DFT results

Q: What does r2SCAN meta-GGA give for AgBO₂ [No. 12]?
A: The electrons per atom (filled shells, Ag 4d) is 9.8, the band centre from the valence band top (filled shells, Ag 4d) is -2.42 eV, the electrons per atom (filled shells, B 2p) is 1.0, the band centre from the valence band top (filled shells, B 2p) is -6.37 eV, the electrons per atom (filled shells, O 2p) is 4.9 and the band centre from the valence band top (filled shells, O 2p) is -4.64 eV.

Task: estimate the r2SCAN meta-GGA result for Mg3Ru5P4 [Pm].
Answer: volume 14.1 Å³/atom

Q: What does r2SCAN+rVV10 give for C₁₄H₁₄BrNO₅ [No. 4]?
A: The energy above hull is 340 meV/atom, the cohesive energy is 4.83 eV/atom and the density is 1.72 g/cm³.

Q: What does r2SCAN meta-GGA give for Rh2Pd2Pt [Cmcm] (remark: metallic, and in good metals electrons carry most of the heat)?
A: The bulk over shear modulus is 2.60, the longitudinal sound speed is 5.01 km/s, the transverse sound speed is 2.53 km/s, the mean sound speed is 2.83 km/s, the Debye temperature is 346 K and the minimum lattice thermal conductivity is 0.94 W/(m K).

Q: What does r2SCAN meta-GGA give for La2YPd2 [P4/mbm]?
A: The permittivity at 633 nm (ε1) is -3.4 and the permittivity at 633 nm (ε2) is 16.

Q: What does r2SCAN meta-GGA give for GdInF6 [Fm-3m]?
A: The energy above hull is 71 meV/atom, the cohesive energy is 5.00 eV/atom and the density is 4.06 g/cm³.

Task: estimate the r2SCAN+rVV10 result for ZrTa2Se6 [C2/m].
Answer: plasma frequency 3.62 eV, rms Fermi velocity 5.03 ×10⁵ m/s, resistivity times mean free path 19.5 ×10⁻¹⁶ Ω m², lowest plasma frequency 1.27 eV, highest plasma frequency 4.56 eV and resistivity times mean free path along best axis 12.4 ×10⁻¹⁶ Ω m²

Task: estimate the r2SCAN meta-GGA result for FeRhAs₄ [No. 10].
Answer: bulk modulus 135 GPa

Q: What does HSE06 hybrid DFT give for ordered Ba₀.₅Ca₀.₅BeBO₃F [No. 165]?
A: The calculated least direct gap is 7.99 eV and the calculated band gap with spin-orbit coupling is 7.88 eV.

Q: What does r2SCAN meta-GGA give for Ta₂Rh₆B [No. 225]?
A: The reflectance (450 nm) is 60 %, the reflectance (550 nm) is 58 %, the reflectance (633 nm) is 51 % and the reflectance (650 nm) is 50 %.

Q: What does r2SCAN meta-GGA give for CsPO₂F₂ [No. 62]?
A: The energy above hull is 0.0 meV/atom, the cohesive energy is 4.63 eV/atom and the density is 3.39 g/cm³.

Task: estimate the r2SCAN+rVV10 result for Sr₃Si₂P₄ [No. 15].
Answer: electron effective mass 0.41 m_e

Task: estimate the r2SCAN meta-GGA result for Mg₂Al₅ [No. 15].
Answer: field gradient Vzz (Mg) 0.15 ×10²¹ V/m², field gradient's asymmetry (Mg) 0.45, quadrupole coupling size (Mg) 0.723 MHz and highest NQR line (Mg) 0.209 MHz

Q: What does r2SCAN meta-GGA give for Ca2AgZn4Al3 [P-4m2]?
A: The mean Bader charge (Ca) is 1.39 e, the mean Bader charge (Ag) is -0.70 e, the mean Bader charge (Zn) is -0.97 e and the mean Bader charge (Al) is 0.60 e.

Task: estimate the r2SCAN meta-GGA result for LaPd₂Sb₂ [No. 139].
Answer: mean interband ε2 from 800 to 2500 nm 28

Q: What does r2SCAN meta-GGA give for CsCl-type HoRh?
A: The mean Bader charge (Ho) is 1.49 e and the mean Bader charge (Rh) is -1.49 e.

Q: What does HSE06 hybrid DFT give for GaTaCl6 [R-3]?
A: The calculated least direct gap is 2.55 eV, the calculated band gap with spin-orbit coupling is 2.43 eV and the calculated least direct gap with spin-orbit coupling is 2.51 eV.

Q: What does HSE06 hybrid DFT give for Ag2CdSnS4 [Pmn21]?
A: The calculated band gap is 1.41 eV.

Q: What does r2SCAN meta-GGA give for TiTa₂Ir₃ [No. 65]?
A: The unscreened plasma energy of free electrons is 5.71 eV, the least unscreened plasma energy over polarisations is 4.55 eV, the lowest plasmon is 14.27 eV, the sunlight absorbed by an opaque piece is 42 %, the daylight through a 10 nm film is 18 % and the width of hyperbolic range is 0.00 eV.

Task: estimate the r2SCAN meta-GGA result for Ti₅Fe₄Ir [No. 123].
Answer: absorption of a small sphere in water (400 to 700 nm) 11 μm²/μm³ and absorption of a small sphere in water (700 to 1350 nm) 4.9 μm²/μm³

Q: What does r2SCAN meta-GGA give for La₄Ag₂N [No. 139]?
A: The field gradient Vzz (Ag) is 14.0 ×10²¹ V/m², the field gradient's asymmetry (Ag) is 0.00, the field gradient Vzz (N) is 1.38 ×10²¹ V/m², the field gradient's asymmetry (N) is 0.00, the quadrupole coupling size (N) is 0.682 MHz and the highest NQR line (N) is 0.512 MHz.

Task: estimate the r2SCAN meta-GGA result for Ga5Al [I4/mcm].
Answer: states at the Fermi level per eV per atom of its element (Ga 4s) 0.11, states at the Fermi level per eV per atom of its element (Ga 4p) 0.27 and states at the Fermi level per eV per atom of its element (Al 3p) 0.18

Task: estimate the r2SCAN meta-GGA result for Ca₂MnPd₉ [No. 123].
Answer: plasma frequency 3.99 eV, rms Fermi velocity 3.64 ×10⁵ m/s, resistivity times mean free path 14.1 ×10⁻¹⁶ Ω m², lowest plasma frequency 3.43 eV, highest plasma frequency 4.24 eV and resistivity times mean free path along best axis 12.7 ×10⁻¹⁶ Ω m²

Task: estimate the r2SCAN meta-GGA result for Sr₂Cu₃InGa₄ [No. 115].
Answer: bulk modulus 67 GPa